Simulation summary

- bare Si(100), with buckled dimers (p(2×2)) versus methylated amorphous SiO2 (a model of SiOCH), with 2.8 Si-CH3 and 1.4 OH per nm², initial uptake of SiH3Cl with no inhibitor, precursor partial pressure 10 Pa: transition-state theory on HSE06-D3(BJ)//r2SCAN+rVV10 (no better than guessing on published processes) (remark: r2SCAN+rVV10 missed its lab check on sticking probabilities; first steps on ideal surfaces, not a film's selectivity; one patch of a glass that a learned potential made; the slab may have a lower form; this approach missed its lab check on selectivity) log10 S at 400 °C (S being the uptake rate on bare Si divided by that on SiOCH) 7.6, log10 S at 500 °C (S being the uptake rate on bare Si divided by that on SiOCH) 6.6, log10 S at 600 °C (S being the uptake rate on bare Si divided by that on SiOCH) 5.4